Computed values

Pb8Cd(BO3)6 (R-3, No. 148) / r2SCAN / shear modulus 12 GPa / Young's modulus 33 GPa
La5Th3Ge6 (Amm2, No. 38) / r2SCAN / shear modulus 39 GPa / Young's modulus 98 GPa
BaZr12Al2Ge (Cmcm) / r2SCAN / shear modulus 33 GPa / Young's modulus 82 GPa
K2Zr3N4Te (P4/nmm, No. 129) / r2SCAN / shear modulus 32 GPa / Young's modulus 84 GPa
ordered Hf0.5Ti0.5C (R-3m, No. 166) / r2SCAN / shear modulus 189 GPa / Young's modulus 453 GPa
PaV2Ge2C (P4/mmm, No. 123) / r2SCAN / shear modulus 110 GPa / Young's modulus 275 GPa
Mo3N4 (P6_3/m, No. 176) / r2SCAN / shear modulus 115 GPa / Young's modulus 294 GPa
Cs2HfO3 (Cmcm) / r2SCAN+rVV10 / shear modulus 23 GPa / Young's modulus 60 GPa
Cs2Sr3Ti4O11F2 (Fmm2, No. 42) / r2SCAN / shear modulus 32 GPa / Young's modulus 81 GPa
HfNi8InGa6 (Pm-3m, No. 221) / r2SCAN+rVV10 / shear modulus 52 GPa / Young's modulus 141 GPa
Ni2Cu2Be3Si (Pn-3m) / r2SCAN / shear modulus 77 GPa / Young's modulus 203 GPa
MgRe2N4 (Pnnm, No. 58) / r2SCAN+rVV10 / shear modulus 145 GPa / Young's modulus 356 GPa
Pt5Si3 (Pbam, No. 55) / r2SCAN / shear modulus 35 GPa / Young's modulus 99 GPa
NiGa (P6/mmm, No. 191) / r2SCAN / shear modulus 82 GPa / Young's modulus 207 GPa
Mg5Zn4O9 (C2/m, No. 12) / r2SCAN / shear modulus 97 GPa / Young's modulus 247 GPa
Ru8Al4Ge3Si3 (P4mm) / r2SCAN / shear modulus 114 GPa / Young's modulus 289 GPa